An ordered monolayer of the amine C6H7N (R-NH2 → RNH2*, R = phenyl) on pristine Co(0001) (packing density 3.81 molecules/nm², 2 per supercell) was studied in r2SCAN+rVV10 on rev-vdW-DF2 geometries (remark: not checked against measurements; uncertain by about 0.2 μB), where its coating-induced spin moment change of the ferromagnetic slab equals -0.1 μB per molecule.